{"formula": "gaseous MoCl5(NHtBu)", "case": "name: (tert-butylamido)pentachloromolybdenum", "xc": "binary-encounter-Bethe (BEB) theory on Hartree-Fock orbitals with an ωB97M-V threshold", "remark": "not checked against measurements; Hartree-Fock's electronic state may differ from DFT's", "Maxwellian EII rate coefficient at kT_e = 2 eV [m³/s]": 4.4e-16, "Maxwellian EII rate coefficient at kT_e = 3 eV [m³/s]": 4.5e-15, "Maxwellian EII rate coefficient at kT_e = 5 eV [m³/s]": 3.4e-14, "Maxwellian EII rate coefficient at kT_e = 10 eV [m³/s]": 2e-13}